## MgZn₂N₂ (space group No. 164), (11-20) slab, 8.3 Å film
DFT-r2SCAN results
VBM depth below vacuum: 4.82 eV

## Hf2CoAu (space group P21/m), (010) surface, 4.2 Å film
SevenNet-l3i5 (machine-learned potential) results
surface energy: 1.38 J/m²

## SrZn₂AlSi (space group No. 5)
vdW-DF-cx results
density of electronic states g(E) within roughly 0.4 eV on either side of the Fermi level: 0.233 states/eV per atom

## NiCu₂Al₂ (space group No. 160), point defect Sn_Al (next to 6 Al and 6 Cu), 1 in 14
DFT-HSE06 results
density of electronic states g(E) within roughly 0.4 eV on either side of the Fermi level: 0.311 states/eV per atom

## ordered In₀.₅Ga₀.₅P (space group No. 156), (11-20) slab, 8.0 Å film
rev-vdW-DF2 results
EA: 3.95 eV

## NbW₂Mo (space group No. 216), point defect Ta_W (next to 4 Mo and 4 W), 1 in 16
DFT-r2SCAN results
remark: doubtful
density of electronic states g(E) within roughly 0.4 eV on either side of the Fermi level: 0.477 states/eV per atom

## Zr₅Pb₃P (space group No. 193), neutral point defect V_Zr (8-fold site), 36-atom cell
DFT-r2SCAN results
density of electronic states g(E) within roughly 0.4 eV on either side of the Fermi level: 0.564 states/eV per atom

## Si2CN4 (space group Aea2), Ge substituting for C, 1 in 4
DFT (LDA) results
remark: doubtful: it includes the strain energy of another functional's geometry
substitutional energy: 2.39 eV